PET-OMat-S (machine-learned potential) gives Co1 Nb1 Si2 in P4/nmm, tetragonal a lowest optical phonon frequency at Γ (imaginary shown as negative) of 141.3 cm-1.
optB88-vdW predicts that Cu1 Ir3 in Cmmm, orthorhombic (+1.2% axial strain in the [100] direction) has an electronic density of states near the Fermi level (within about 0.2 eV) of 1.604 states/eV per atom, a mean Fermi velocity ⟨v_F⟩ of 3.042 10⁵ m/s, a total energy per atom referenced to zero strain of 1.934 meV/atom and a stress along the uniaxial loading direction (positive for tension) of 3.455 GPa.
r2SCAN meta-GGA predicts that K4 Li4 Se1 Te3 in Pm, monoclinic has a reciprocal of the direction-averaged inverse hole effective mass of 0.717 m0, an ω_max(Γ) of the simulation cell of 310.9 cm-1 and an energy relative to the composition-weighted average of KLiTe and KLiSe in their Pnma forms of 9.197 meV/atom.
r2SCAN meta-GGA predicts that Mg3HgSe4 in R-3m has a conduction-band effective mass of 0.28 m0.
vdW-DF2 gives Ba2 Cl2 F1 H1 in P-4m2, tetragonal a bulk modulus B_0 of 39 GPa.
PET-OMat-S (machine-learned potential) predicts that Se5 Sn1 Zn4 in Imm2, orthorhombic (remark: without LO-TO splitting) has an ω_max(Γ) of 211 cm-1.
DFT (PBEsol) predicts that C6 Hf1 Nb3 Si2 in P3m1, trigonal (using the HfTi3Si2C6 cell parameters) has a lowest optical phonon frequency at Γ (imaginary shown as negative) of 40.77 cm-1.
optB86b-vdW predicts that Au1 Co1 In3 in P3m1, trigonal (at 6 GPa) has a calculated VBM–CBM gap of 0.00 eV.